Computed values

We ran our DFT code (PBE) on TiN-gated GaN with a 10-monolayer nitride barrier (layer sequence 8×Al, 2×Ga) and In in channel monolayer 5 at strain ε = +0.5% (remark: planes in order from the GaN) and found that its sheet concentration N_s is 18.5 10¹²/cm², its avg. barrier height is 1.67 eV, its smallest out-of-plane buckling of a nitride atomic layer is 0.57 Å, its two-dimensional electron gas (2DEG) depth is 9.89 Å and its subband spacing is 0.860 eV.
We ran DFT-r2SCAN on GdCoGa5 (P4/mmm) and found that its mass per unit volume is 7.84 g cm⁻³, its E_hull (compound itself excluded from the hull) is -11 meV atom⁻¹, its cohesive energy per atom is 3.71 eV/atom and its density of states at the Fermi energy is 0.27 per eV per atom.
We ran VASP (PBE) on Zr solute in Cu at T = 325 °C and found that its binding energy of a vacancy to the solute is 0.336 eV, its migration barrier for solute–vacancy exchange is 0.153 eV, its relaxation volume of the solute is 12.9 Å3 and its log10 impurity diffusivity [cm^2/s] is -14.34.
We ran DFT-PBE on a BaCuSb(10-10) slab (P63/mmc) and found that its ionization energy is 3.39 eV.
We ran the study of a defect (r2SCAN, against HSE06's band edges) on a H interstitial in LaWN3 (Ima2) and found that its defect formation energy at mid-gap under the most favorable growth conditions is 0.49 eV and its defect formation energy of the +1 hydrogen interstitial at the valence band edge with respect to gaseous H2 is -0.23 eV.
When MgRh2Te4 (C2/m) is calculated with DFT-r2SCAN, the enthalpy of formation is -0.56 eV/atom.
When PbCu2SiS4 (Pmn21) is calculated with r2SCAN+rVV10, the mass per unit volume is 5.05 g cm⁻³, the E_hull (compound itself excluded from the hull) is 40 meV atom⁻¹ and the cohesive energy per atom is 4.11 eV/atom. Experimentally, PbCu2SiS4 (α, trigonal) has a density of 5.0664 g/cm³ (calculated from X-ray cell).
When Pd3Au on Pt-covered Au(111) with an applied strain of −2% at 250 °C is calculated with RPBE harmonic vibrations, the adsorbate–substrate stretch frequency of on-top CO is 445 cm⁻¹ and the C–O stretching wavenumber of CO adsorbed at a top site is 2059 cm⁻¹.
We ran DFT-r2SCAN on Ag2CdBr4 (Imma) and found that its V/N is 28.7 Å³/atom.
We ran r2SCAN+rVV10 on NiFe2As2Te4 (P21/c) and found that its V/N is 19.4 Å³/atom.
When EuPtSi (P213) is calculated with DFT-r2SCAN, the V/N is 22.1 Å³/atom.
We ran DFT-r2SCAN on HfO2: the (−111) surface of monoclinic HfO2 with 1 Cl, 1 O and 3 H added, structure 30ae34 and found that its energy difference ΔE with respect to the starting configuration is 0.10 eV.
When LiIn2NbO6 (R3) is calculated with r2SCAN+rVV10, the V/N is 11.8 Å³/atom.
When Hf3Mn3BAs2 (P-62m) is calculated with DFT-r2SCAN, the V/N is 15.1 Å³/atom.
When Ra2PdAg (Amm2) is calculated with DFT-r2SCAN, the V/N is 35.9 Å³/atom.
We ran r2SCAN+rVV10, averaged at 300 K on Y(TeO3)F (P21/m) and found that its avg. m_h* is 2.05 m_0.
When La3AsS3 (R3c) is calculated with a search for surface states (r2SCAN+rVV10), the calculated energy range of the band gap covered by surface states is 0.00 eV, the calculated in-gap extent of occupied surface states above the bulk VBM is 0.00 eV and the calculated band gap narrowing due to unoccupied surface states is 0.00 eV.
We ran BEEF-vdW on TlHf2AsTe2 (P-3m1) and found that its calculated bandgap energy is 0.00 eV.
When ScTi2Sb (Cmcm) is calculated with r2SCAN+rVV10, the enthalpy of formation is -0.65 eV/atom.
We ran DFT-r2SCAN on CeAc2O5 (R-3m) and found that its magnetic moment is 0.00 Bohr magnetons per atom.
We ran RPBE on a NiAsP(001) slab (Pbca) and found that its E_ads of CH3 (RPBE) is 0.82 eV, its carbon adsorption energy calculated with the RPBE functional is 3.05 eV and its RPBE-calculated ΔE_ads(C) − ΔE_ads(CH3) is 2.23 eV.
We ran DFT-PBE on Y3Cu4Si4 (Immm) (compare: mixture) and found that its volume per atom (PBE) is 16.94 Å³/atom and its PBE formation energy is -0.653 eV/atom.
We ran DFT-r2SCAN on Li2GeTeO6 (R3) and found that its enthalpy of formation is -1.74 eV/atom.
When LaTaO2F4 (I4/m) is calculated with G₀W₀@r2SCAN, before the exciton, the calculated G₀W₀ quasiparticle gap (excitonic effects neglected) is 5.71 eV.
When Cu2ZnGeO4 (P2/m) (treated as non-magnetic) is calculated with HSE06+D3, the calculated E_g^dir is 2.40 eV and the mass per unit volume is 6.32 g cm⁻³.
We ran our DFT code (r2SCAN) on 1000 °C-grown WS2 + 20% MoS2 alloy (anion share 0.87, Nb dopant at 10^20.6 atoms/cm³) and found that its log10 of the free hole concentration p in cm⁻³ is 20.60 and its μ − μ_sat is -0.161 eV.
When CaAl6 (P42/mnm) is calculated with DFT-PBEsol, the V/N is 19.2 Å³/atom.
When TlHf2Te4 (P-3m1) is calculated with r2SCAN+rVV10, the magnetic moment is 0.00 Bohr magnetons per atom.
When the cubic phase of GaN grown with anion share 1 at 1250 °C and containing magnesium impurities at 10^17 per cm³ is calculated with HSE (33% exact exchange), the acceptor ionisation energy is 0.351 eV.
When MoTe2, doped with 10^18.5 cm⁻³ Ti, grown at 650 °C with anion share 0.3 is calculated with VASP (PBEsol), the log10 of the free hole concentration p in cm⁻³ is 18.33, the acceptor ionisation energy is 0.141 eV, the log₁₀ solid solubility (cm⁻³) is 19.30 and the μ − μ_sat is -0.186 eV.
We ran DFT-r2SCAN on Zr4N5 (C2/m) and found that its calculated bandgap energy is 0.00 eV.
When ZrNiCu2As2 (P-3m1) is calculated with DFT-r2SCAN, the V/N is 14.6 Å³/atom.